First-principles data

TM predicts that the (100) surface of Hf2N7Nb3Zr2 (C2/m) (9.9 Å thick film) (remark: doubtful: it includes the strain energy of another functional's geometry) has a γ_surf of 2.35 J m⁻².
r2SCAN+D3(BJ) gives a neutral V vacancy (site 1 of 2) in VSe2 (P63/mmc) (36-atom cell, V-rich) an E_f of 4.46 eV.